GGA-PBEsol gives Cd1 S2 Se2 Zn3 (space group P3m1) (at 8 gigapascals) a computed energy band gap of 0.8 eV.
GGA-PBE gives B2 Mo3 P2 W3 (space group Amm2) ((001) plane strained biaxially by +1%) a density of states within about 0.2 eV of the Fermi energy of 0.549 states/eV per atom, a strain energy per atom of 3.292 meV per atom and a mean in-plane normal stress in the tension-positive convention of 4.037 GPa.
GW (G₀W₀@PBE) gives Ba4Te3Se (space group Pm-3m) a computed energy band gap of 2.5 eV.
GFN1-xTB (tight binding) gives Ge2 Si1 (space group P3m1) ((0001) plane strained biaxially by +1.5%) an atomic volume of 24 A^3/atom.